Calculated properties

| Formula | Symmetry | Case | Method | Remark | Substitution energy [eV] |
|---|---|---|---|---|---|
| In$_{3}$N$_{2}$P | Cc, #9 | substitutional Se on the P site (Se$_{P}$), on 1 of 6 sublattice sites | WC | doubtful: it includes the strain energy of another functional's geometry | -0.45 |
| Fe-Co-Ga compound FeCo$_{5}$Ga$_{6}$ | C2/m, #12 | substitutional Cd on the Ga site (Cd$_{Ga}$) (next to 6 Co and 2 Fe), on 1 of 12 sublattice sites | r²SCAN | - | 1.74 |
| scandium palladium aluminum silicide (Sc$_{3}$Pd$_{2}$Al$_{3}$Si) | P31m, #157 | substitutional Ag on the Pd site (Ag$_{Pd}$), on 1 of 12 sublattice sites | MACE-MPA-0 (machine-learned potential) | - | 1.35 |
| V-Co compound VCo$_{3}$ | Pm-3m, #221 | substitutional Ge on the Co site (Ge$_{Co}$), on 1 of 24 sublattice sites | HSE | - | -1.09 |
| Ta-Ru-Co compound Ta$_{2}$Ru$_{3}$Co$_{3}$ | P-4m2, #115 | substitutional Zr on the Ta site (Zr$_{Ta}$) (next to 8 Co and 4 Ru), on 1 of 8 sublattice sites | r²SCAN | - | 0.34 |
| half-Heusler PtLuSb | F-43m, #216 | substitutional As on the Sb site (As$_{Sb}$), on 1 of 8 sublattice sites | DFT-LDA | doubtful: it includes the strain energy of another functional's geometry | 0.39 |
| C40 chromium disilicide | P6$_{2}$22, #180 | substitutional Cu on the Si site (Cu$_{Si}$), on 1 of 18 sublattice sites | HSE | doubtful: it includes the strain energy of another functional's geometry | 1.07 |
| hexagonal GeSb4Te7 | P-3m1 | Pt substituting for Ge, 1 in 4 | vdW-DF3-opt1 | - | 0.43 |